{"compound": "IrCo4Pt", "space_group": "P-3m1", "system": "(10-10) surface, 6.8 Å film", "method": "r2SCAN", "magnetic moment per atom [μ_B/atom]": 1.47}
{"compound": "CdZn4S3Te2(1 0 0) surface", "space_group": "Imm2, no. 44", "system": "8.1 Å film", "method": "HSE06", "ionization potential (IP) [eV]": 5.82}
{"compound": "Rb2Al2SeS3", "space_group": "Pm, no. 6", "method": "PBEsol", "alloy formation enthalpy from the Ama2 parent compounds RbAlS2 and RbAlSe2 [meV per atom]": -1.575}
{"compound": "Sc2Cu2Bi", "space_group": "P4/mbm", "system": "neutral Sc vacancy, 30-atom cell, from the pure elements", "method": "PET-OMat-S (machine-learned potential)", "remark": "doubtful: it relaxed to a cell whose proportions differ from the given one's by over 8%", "formation energy E_f [eV]": 2.13}